First-principles data

| crystal | symmetry | system | method | remark | highest Γ-point phonon frequency [cm-1] |
|---|---|---|---|---|---|
| ZrNiSi₄ (zirconium nickel silicide) | R-3m | - | PBEsol | without LO-TO splitting | 417 |
| CaC₂N₂Se₂ | C2/c | uniaxial strain ∥ [010]: +3.6%, transverse dimensions constant | r²SCAN | without LO-TO splitting | 2065 |